Crystal; Case; Method; Remark; Result
amorphous WO3 surface bearing 4.1 OH groups per square nanometer, a model of the native oxide on W metal; reaction OH* + BuPO3H2 → O2P(OH)Bu* + H2O (BuPO3H2 = butylphosphonic acid), cell footprint 1.46 nm²; rev-vdW-DF2//r²SCAN+rVV10; "r2SCAN+rVV10 missed its lab check on barriers; from a constrained structure, not a true saddle; one patch of a glass that a learned potential made"; "reaction barrier from the adsorbed state 1.14 eV; transition-state energy relative to the separated reactants -0.44 eV"
Si(100)-(2×1), with one Cl on each dimer atom; "etch step (*Si)2SiCl2 + HCl(g) → (*Si)SiCl3 + *SiH (HCl breaking the Si-Si back bond; once the site has reacted with 1 Cl2), 1.18 nm² cell"; rev-vdW-DF2//r²SCAN+rVV10; "r2SCAN+rVV10 missed its lab check on barriers; includes the strain of a crowded layer"; "energy barrier from the adsorbed state 1.49 eV; transition-state energy relative to the separated reactants 1.33 eV; reverse barrier 2.33 eV; effective barrier, defined as the largest rise from any state to a later state 1.49 eV"
hydroxylated monoclinic ZrO2(-111), with 4.5 bridging OH per nm²; reaction Si(nPr)(OMe)3 → Si(nPr)(OMe)2* + OMe* (Si(nPr)(OMe)3 = trimethoxy(propyl)silane), 1.33 nm² cell; ωB97M-V//r²SCAN+rVV10; "r2SCAN+rVV10 missed its lab check on barriers; includes a rearrangement of the surface"; reaction barrier from the adsorbed state 0.56 eV
TiO2 (anatase, clean (101) surface); "reaction HfCl3* → HfCl2* + Cl* (further dissociation; following HfCl4 → HfCl3* + Cl*; the grafted Hf is bonded to three O of the surface), cell cross-section 1.16 nm² parallel to the surface"; RPBE//r²SCAN+rVV10; not checked against measurements; "activation energy E_a 0.23 eV; reverse barrier 0.06 eV"
amorphous SiO2 with 4.1 OH per nm²; "reaction O-H* + O-W(NtBu)2(NMe2)* → (O)2W(NtBu)2* + HNMe2 (later ligand exchange; following O-H* + W(NtBu)2(NMe2)2 → O-W(NtBu)2(NMe2)* + HNMe2; the grafted W is bonded to one O of the surface), 1.45 nm² cell"; HSE06-D3(BJ)//r²SCAN+rVV10; "r2SCAN+rVV10 missed its lab check on barriers; may be largely strain; one patch of a glass that a learned potential made"; "activation energy E_a 0.70 eV; reverse barrier from the adsorbed products 0.66 eV; overall kinetic barrier for reaction and desorption (largest cumulative climb between any state and a later one) 0.75 eV"
bare Ru(0001); "reaction C5H14NSi* + H2 → SiMe3(NMe2) + H* at a full inhibitor layer of (dimethylamino)trimethylsilane (bound by SiMe3(NMe2) → SiC5H14N* + ½ H2; 1.9 per nm²), 1.57 nm² cell"; r²SCAN+rVV10; "this method missed its lab check on layers' densities and losses; a barrierless path may exist; includes a rearrangement of the surface; the adsorbed molecule has a nearly broken bond"; reaction barrier from the adsorbed state 0.19 eV
2×1-reconstructed clean Si(001) surface at +3.0% biaxial in-plane strain; reaction 2 As (top layer) → As2(g) + a dimer vacancy (desorption of a group V dimer) at the two atoms of one dimer (bare As and bare As), cell cross-section 2.51 nm² parallel to the surface; RPBE//r²SCAN+rVV10; "not checked against measurements; no saddle was found"; "E_act, measured from the start of the reaction coordinate 3.99 eV; overall kinetic barrier for reaction and desorption (largest cumulative climb between any state and a later one) 4.18 eV"
amorphous HfO2 with 6.7 OH per nm²; "reaction Hf(NEtMe)4 → HfC12H32N4(H)* (in which the surface's O-H bond parts, with what it took from the surface in brackets; Hf(NEtMe)4 = tetrakis(ethylmethylamido)hafnium) at a full inhibitor layer of bis(dimethylamino)dimethylsilane (bound by SiMe2(NMe2)2 + H* → SiC4H12N* + C2H7N; 1.7 per nm²), less one molecule per cell,, 1.19 nm² cell"; optB88-vdW//r²SCAN+rVV10; "not checked against measurements; crowded by its periodic images; one patch of a glass that a learned potential made"; reaction barrier from the adsorbed state 0.08 eV
amorphous Si3N4 with 4.3 F and 4.3 NH per nm²; reaction RuO4 → RuO4* (with its Ru=O added across a bond of the surface's Si, which opens), 1.16 nm² cell; r²SCAN+rVV10; "this method missed its lab check on barriers; its edge-sharing tetrahedra may be unusually reactive; one patch of a glass that a learned potential made; the slab has a lower form"; "reaction barrier from the adsorbed state 0.97 eV; transition-state energy relative to the separated reactants 0.40 eV"
H:Ge(001)-2×1 with one Sb atom paired with the first atom in its dimer; reaction H* + H* → H2(g) (recombinative desorption) at neighbouring atoms of two dimers in one row (Ge-H and Ge-H), bare Sb (no H), cell area 2.56 nm²; RPBE//r²SCAN+rVV10; r2SCAN+rVV10 missed its lab check on barriers; "activation energy E_a 1.41 eV; reverse barrier from the adsorbed products 0.36 eV"
4H-SiC(0001), with one OH on each top Si atom; reaction O-H* + MoO2Cl2 → O-MoO2Cl* + HCl (first ligand exchange), 0.98 nm² cell; rev-vdW-DF2//r²SCAN+rVV10; "r2SCAN+rVV10 missed its lab check on barriers; a higher saddle may lie on the way; on the hexagonally stacked one of this polytype's two terraces"; "energy barrier measured from the adsorbed state 0.73 eV; transition-state energy relative to the separated reactants 0.40 eV; reverse barrier from the adsorbed products 0.84 eV; overall kinetic barrier for reaction and desorption (largest cumulative climb between any state and a later one) 0.73 eV"
clean TiN(100); "reaction [C4H9S]* + WF6 → F* + [C4H9S]WF5 at a full inhibitor layer of butanethiol (bound by BuSH → C4H9S* + ½ H2; 5.6 per nm²), cell footprint 1.78 nm²"; r²SCAN+rVV10; "not checked against measurements; from a constrained structure, not a true saddle; its electronic state is in doubt; the constraint may raise the top; the reference layer relaxed to a lower form; the top may be a constrained point on the way into the layer"; reaction barrier from the adsorbed state 1.58 eV
Ge(110), with one H on each top Ge atom; etch step (*Ge)(*GeH)2GeF + HF(g) + NH3(g) → (*Ge)(*GeH)GeF2 + *GeH2 + NH3(g) (HF breaking the Ge-Ge chain bond, with NH3 as the proton's relay), 1.36 nm² cell; HSE06-D3(BJ)//r²SCAN+rVV10; r2SCAN+rVV10 missed its lab check on barriers; "activation energy E_a with respect to the adsorbed reactant state 2.40 eV; transition-state energy relative to the separated reactants 1.46 eV; reverse barrier from the adsorbed products 1.12 eV"
amorphous Al2O3 surface with an OH density of 7.2 nm⁻²; reaction O-H* + PH3 → O-PH2* + H2, cell footprint 1.11 nm²; optB88-vdW//r²SCAN+rVV10; "r2SCAN+rVV10 missed its lab check on barriers; includes a surface proton's move; one patch of a glass that a learned potential made; other bonds change too; the slab has a lower form"; reaction barrier from the adsorbed state 2.39 eV
Co (0001), bare; reaction Mo(MeCp)(CO)2(NO) → Mo(MeCp)(CO)(NO)* + CO* (Mo(MeCp)(CO)2(NO) = dicarbonyl(methylcyclopentadienyl)(nitrosyl)molybdenum), cell footprint 0.84 nm²; rev-vdW-DF2//r²SCAN+rVV10; "r2SCAN+rVV10 missed its lab check on barriers; a higher saddle may lie on the way"; "reaction barrier from the adsorbed state 0.35 eV; transition-state energy relative to the separated reactants -2.72 eV"
Cu2O(100) with 5.6 bridging OH per nm² (a model of copper's native oxide); "reaction Mo(MeCp)(CO)2(NO) → C8H6MoNO3* + H* (by C-H scission; Mo(MeCp)(CO)2(NO) = dicarbonyl(methylcyclopentadienyl)(nitrosyl)molybdenum), 1.43 nm² cell"; optB88-vdW//r²SCAN+rVV10; "r2SCAN+rVV10 missed its lab check on barriers; a lower path may exist"; "reaction barrier from the adsorbed state 1.78 eV; transition-state energy relative to the separated reactants 0.84 eV"